With HSE06+D3(BJ), we obtain for an isolated sheet of ordered Hf$_{0.5}$Ti$_{0.5}$Se$_{1.25}$Te$_{0.75}$ (Pm) (2-layer stack) a computed energy gap of 0.00 eV.
With r²SCAN, we obtain for Ga$_2$InBa$_5$ (Fmmm) a unit-cell parameter a of 12.50 Å, a b of 12.50 Å and a c-axis length of 17.35 Å.
Calculations on RbCsTeF$_6$ (P3) with r2SCAN+D3(BJ)-ATM yield a computed largest energy gap near the Fermi level of 5.255 eV and a computed energy gap between occupied and unoccupied states of 5.255 eV.
Calculations on Hf substituting for Lu in Lu3Al5O12 (Ia-3d) (1 in 12) with HSE yield a unit-cell parameter a of 11.89 Å, an average bond length at the dopant site (8 nearest neighbors) of 2.308 Å and a change in average atomic volume of -0.331 %.
Calculations on Al$_3$Ga$_2$CuY$_3$ (P31m) with r²SCAN yield a density of states within about 0.4 eV of the Fermi energy of 0.380 states/eV per atom.
With MACE-MPA-0+D3(BJ) (machine-learned potential), we obtain for substitutional lead on the gallium site (Pb$_{\mathrm{Ga}}$) (site 1 of 3) in ordered Ga$_{0.5}$Al$_{0.5}$As (P3m1) (sublattice concentration 1/12) a substitution energy E$_{sub}$ of 1.42 eV.
Calculations on a neutral barium vacancy (V$_{\mathrm{Ba}}$) in Sr$_7$Ba$_2$ (P$\bar{3}$m1) (36-atom cell, Ba-rich growth conditions) with DFT-LDA (remark: doubtful: it includes the strain energy of another functional's geometry) yield an E$_f$ of 2.04 eV.
With WC, we obtain for GaPdZr$_2$ (P4/mmm) (remark: doubtful) an average electron speed at the Fermi level of 3.795 10⁵ m/s.